DFT results

Crystal & System & Functional & Remark & E$_{t}$ − E$_{v}$ (+3/+2), a-InGaZnO$_{4}$ [eV] \\
\hline
V_O–N complex near the a-SiO$_{2}$/a-InGaZnO$_{4}$ interface, model 2 & depth in a-SiO$_{2}$ = 1.7 Å, relative to interface 1 & HISS & one site in one model; one charge is only metastable; includes a wider rearrangement of the stack; the same calculation in HSE06 missed its lab check & -0.04 \\
an O vacancy with added SH near the interface of amorphous Al2O3 on amorphous InGaZnO4 & 0.6 Å into the amorphous Al2O3 from interface 1 & TASK & one site in one model; a metastable level in HSE06; the glass itself may hold the carrier; the passivant doesn't stay bonded at the defect; the same calculation in HSE06 missed its lab check & 1.82 \\